DFT results

| Formula | System | Method | Remark | Result |
|---|---|---|---|---|
| amorphous HfO₂ surface with an OH density of 6.7 nm⁻² | reaction O-[C2H6ClSi]* + HfCl4 → O-HfCl3* + [C2H6ClSi]Cl at a full inhibitor layer of dichlorodimethylsilane (bound by SiMe2Cl2 + H* → SiC2H6Cl* + HCl; 3.3 per nm²), simulation cell cross-section 1.19 nm² | optB88-vdW//r²SCAN+rVV10 | not checked against measurements; one patch of a glass that a learned potential made | reaction energy (from the separated reactants to the adsorbed products) -0.21 eV; reaction energy (from the separated reactants to the separated products) 0.52 eV |
| amorphous Si₃N₄, surface groups: 4.3 NH₂/nm² + 4.3 NH/nm² | reaction N-H* + HfCl4 → N-HfCl3* + HCl at a full inhibitor layer of (3-aminopropyl)triethoxysilane (bound by APTES → SiC9H22NO3* + H*; 1.7 per nm²), less one molecule per cell,, simulation cell cross-section 1.16 nm² | rev-vdW-DF2//r²SCAN+rVV10 | not checked against measurements; its edge-sharing tetrahedra may be unusually reactive; one patch of a glass that a learned potential made; the slab has a lower form | reaction energy (from the separated reactants to the adsorbed products) -1.47 eV |
| TiN(111), with a full layer of O in the places of the next N, and H on one O in three, carrying the product of Ru(chd)(CO)3 → Ru(chd)(CO)2* + CO | reaction Ru(chd)(CO)2* + H2 → RuH(chd)(CO)2* + H* (with that H on an atom that held the fragment), simulation cell cross-section 0.93 nm² | optB88-vdW//r²SCAN+rVV10 | not checked against measurements; other bonds change too | reaction energy (from the separated reactants to the adsorbed products) 0.41 eV |
| amorphous SiO₂ surface with an OH density of 4.1 nm⁻² | reaction O-H* + HfCl4 → O-HfCl3* + HCl at a full inhibitor layer of octylphosphonic acid (bound by OctPO3H2 + OH* → PC8H18O3* + H2O; 4.1 per nm²), less one molecule per cell,, simulation cell cross-section 1.45 nm² | r²SCAN+rVV10 | not checked against measurements; one patch of a glass that a learned potential made; the reference layer relaxed to a lower form; the slab has a lower form | reaction energy (from the separated reactants to the adsorbed products) -1.23 eV; reaction energy (from the separated reactants to the separated products) -1.11 eV |